Q: What does r2SCAN ΔSCF on r2SCAN+rVV10 geometries give for an O atom (in C3H8AlO2; bonded to C and Al, and to Ga of the surface) of the adsorbed product of the step O-AlMe(OiPr)* + H2O → O-Al(OH)(OiPr)* + CH4 (earlier: AlMe2(OiPr) monomer binds at O-H and loses Me as CH4) on amorphous InGaZnO4 with 6.9 OH groups/nm² (at a coverage of 0.86/nm²) (remark: its lab check passed, but had no case like this; one small patch, and a learned potential made the glass; the surface is metastable, as it has a lower form; the product may have lower forms)?
A: The core-level O 1s binding energy (from the vacuum level of the adsorbate-free surface, calibrated to one measured line) is 537.09 eV, the core-level O 1s binding-energy shift (relative to the substrate's own line) is 2.55 eV, the initial-state part of the O 1s shift (relative to the substrate's own line) is 1.31 eV and the final-state (screening) part of the O 1s shift (relative to the substrate's own line) is 1.24 eV.

Task: estimate the r2SCAN ΔSCF on r2SCAN+rVV10 geometries result for an O atom (bonded to Mo, and to Ti of the surface) of intact adsorbed MoO2Cl2 on clean (001)-oriented C54 TiSi2 surface (at a coverage of 0.64/nm²) (remark: its lab check passed, but had no case like this; the thin slab distorts; the surface is metastable, as it has a lower form; partly dissociated, with a bond stretched by over 18%; at best metastable, as a reacted form is lower).
Answer: core-level O 1s binding energy (from the Fermi level, calibrated to one measured line) 529.80 eV